Calculated properties

NaFr2As (space group P6_3/mmc, no. 194)
functional: HSE06
calculated band gap: 0.35 eV

LaAt3 (space group Cmcm)
functional: HSE06
calculated band gap: 2.16 eV

SnGaZn2Pd4 (space group P4/mmm, no. 123)
functional: r²SCAN
Fermi-level density of states: 0.37 per eV per atom

CuCr3Ta2 (space group P6_3/mmc, no. 194)
functional: r²SCAN
ρ × λ (worst axis): 11.5 ×10⁻¹⁶ Ω m²
transport spin polarization: 3 %

Au4MnHf (space group P4/mmm, no. 123)
functional: r²SCAN
average Bader charge of Hf: 1.91 e
average Bader charge of Mn: 1.05 e
average Bader charge of Au: -0.74 e

UCr2Tl2Se6 (space group C2/m, no. 12)
functional: r²SCAN+rVV10
m(Cr): 2.97 μ_B
m(U): 2.00 μ_B

PtEuGe3 (space group I4mm, no. 107)
functional: r²SCAN
remark: metallic, and in good metals electrons carry most of the heat
K/μ: 2.54
longitudinal sound velocity: 3.93 km s⁻¹
vt: 2.00 km s⁻¹
average speed of sound: 2.24 km s⁻¹
Debye temperature TD: 245 K
amorphous limit of the lattice thermal conductivity: 0.60 W m⁻¹ K⁻¹

RbBa2BiO (space group P4/mmm)
functional: HSE06
calculated band gap: 0.52 eV

TiNiP (space group P-62m)
functional: r²SCAN
Bader volume averaged over Ti sites: 9.4 Å³
Bader volume averaged over Ni sites: 11.4 Å³
Bader volume averaged over P sites: 16.3 Å³

InAgRb2Cl6 (space group R-3, no. 148)
functional: r²SCAN+rVV10
magnitude of e²qQ/h at the Cl site: 26.4 MHz
highest Cl NQR frequency: 13.2 MHz

NbTi4S8 (space group R-3m, no. 166)
functional: r²SCAN
dNN(Ti–S): 2.42 Å
dNN(Nb–S): 2.47 Å

ThCr2Si2-type Co2SmSi2
functional: r²SCAN
elastic constant C11: 279 GPa
elastic constant C12: 94.0 GPa
elastic constant C13: 99.6 GPa
elastic constant C33: 212 GPa
elastic constant C44: 125 GPa
elastic constant C66: 128 GPa